Q: What does DFT (r2SCAN) give for CoTi₆Se₂ (P6̄2m)?
A: The elastic modulus c11 is 256 GPa, the elastic modulus c12 is 103 GPa, the elastic modulus c13 is 89.2 GPa, the elastic modulus c33 is 244 GPa and the elastic modulus c44 is 91.5 GPa.